DFT results

* Fm-3m La(111) on P63/mmc MoS2(0001): r2SCAN+rVV10 shortest distance across 2.89 Å, interface dipole -1.44 eV
* film of orthorhombic VB(010) on hexagonal Mg(101̄0): r2SCAN+rVV10 work of separation 2.82 J/m², shortest distance across 2.48 Å, contact potential 0.325 eV
* tetragonal MnAl(201)/orthorhombic BaSiN₂(010) interface: r2SCAN+rVV10 with HSE06 band edges (remark: this method failed a lab check: a barrier's change between two metals on one substrate) electron barrier 1.88 eV, hole barrier 2.26 eV
* film of hexagonal Re(0001) on tetragonal SrO₂(001): r2SCAN+rVV10 (remark: this method failed a lab check: work of separation) work of separation 5.02 J/m²
* film of trigonal Ge₂As₂Te₅(0001) on hexagonal BaAl₂O₄(0001): r2SCAN+rVV10 work of separation 0.413 J/m², shortest distance across 2.93 Å, interface dipole -0.383 eV
* interface between Pt₃Sn(111) and MgO(110) (rock salt type): r2SCAN+rVV10 (remark: this method failed a lab check: a work of adhesion's change between two substrates) work of separation 1.77 J/m², work of adhesion (at most twice the metal's surface energy) 1.77 J/m², contact angle 87.8 degrees
* film of cubic LaPd₃(110) on cubic Fe(110): r2SCAN+rVV10 work of separation 4.00 J/m², shortest distance across 2.51 Å, contact potential -0.694 eV
* trigonal Ta₂C(0001)/orthorhombic KCuO₂(110) interface: r2SCAN+rVV10 with HSE06 band edges (remark: this method failed a lab check: a barrier's change between two metals on one substrate) electron barrier 0.490 eV, hole barrier 2.45 eV
* P4/nmm ZrSiSe(001) on I-42d SiO2(110): r2SCAN+rVV10 (remark: this method failed a lab check: work of separation) work of separation 1.17 J/m²
* film of cubic AlP(111)A on hexagonal PbI₂(0001) [4H polytype]: r2SCAN+rVV10 work of separation 0.533 J/m², shortest distance across 2.56 Å, interface dipole -0.426 eV
* Cm ScAl3N4(010) [wurtzite (11-20)] on I-42d CuInSe2(103): r2SCAN+rVV10 work of separation 1.01 J/m², shortest distance across 1.88 Å, interface dipole -0.986 eV
* P4/nmm Ta2Se(001) on Fm-3m TaN(100): r2SCAN+rVV10 work of separation 0.825 J/m², shortest distance across 2.97 Å, contact potential 0.788 eV
* NiGe/CdSe(0001̄): r2SCAN with HSE06 band edges (remark: this method failed a lab check: a barrier's change between two contacts on one III–V crystal; this method failed a lab check: a barrier's change between two nitrides or other such compounds on Si or Ge) electron barrier 0.158 eV, hole barrier 1.26 eV
* P21/m ZrS3(001) on P4/nmm LiOH(001): r2SCAN+rVV10 work of separation 0.242 J/m², shortest distance across 2.67 Å, interface dipole 0.301 eV
* film of cubic ZnTe(100) on rhombohedral TeO₃(123̄2): r2SCAN+rVV10 work of separation 1.25 J/m², shortest distance across 1.87 Å, interface dipole -1.68 eV
* Fm-3m Pt(111) on R-3m KBiS2(10-14): r2SCAN+rVV10 (remark: this method failed a lab check: work of separation) work of separation 1.55 J/m²